## w-Zn₀.₆₇Mg₀.₃₃O with 4.17% Si and 4.17% compensating vacancies on the cation sublattice, zero stress, one Zn₂₈Mg₁₆Si₂O₄₈ special quasirandom structure (SQS)
r2SCAN+rVV10 results
effective coordination number around Zn: 3.9
mean bond length of zinc atoms: 1.967 Å
effective coordination number around Mg: 4.0
mean bond length of magnesium atoms: 1.961 Å
effective coordination number around Si: 3.9
mean bond length of silicon atoms: 1.651 Å

## layered hexagonal (held flat) ZnO with Mn on 33.3% of the cation sites, stress-free, one quasi-random Zn32Mn16O48 cell
r2SCAN+rVV10 results
effective coordination number around Zn: 4.5
mean bond length of zinc atoms: 2.036 Å
effective coordination number around Mn: 4.8
mean bond length of manganese atoms: 2.104 Å
effective coordination number around O: 4.5
mean bond length of oxygen atoms: 2.058 Å